DFT results

Formula  Symmetry  Functional  Result
Ru₂WSi(102) surface  #123  DFT (r2SCAN)  adsorption energy of H by r2SCAN -1.03 eV
Sr₂N  #166  rev-vdW-DF2  magnetic moment 0.00 μB per atom
D03 TaW₃  -  r²SCAN+rVV10  magnetic moment 0.00 μB per atom
CdSbP(110) surface  #33  r²SCAN+rVV10  ionization energy 4.61 eV
SrZnO₂  #62  NEVPT2  energy of Co²⁺'s ⁴T1(F) band 0.963 eV; energy of Co²⁺'s ⁴T1(P) band 2.49 eV
V₂Rh₅Ge  #55  DFT (r2SCAN)  density 10.49 g/cm³; energy above competing phases -6 meV/atom; cohesive energy 5.52 eV/atom; states at Fermi level 0.85 per eV per atom
YCrTeO₆  #163  hybrid DFT (HSE06)  calculated least direct gap 4.77 eV; density 5.51 g/cm³; energy above competing phases -22 meV/atom
Tl3TaSe4  I-43m  DFT (r2SCAN)  electronic permittivity by r2SCAN 6.90